First-principles data

Formula	Symmetry	Functional	Result
Li2ZnSiS4	Pc	r2SCAN+rVV10	total magnetic moment per atom 0.00 μB/atom
AuIn2AsTe2	C222, #21	r2SCAN+rVV10	total magnetic moment per atom 0.00 μB/atom
Cu2BeSiTe4	I-42m, #121	r2SCANh	volume 25.0 Å3/atom
BaCaMg4P4	P-3m1, #164	DFT-r2SCAN	E_form -1.13 eV per atom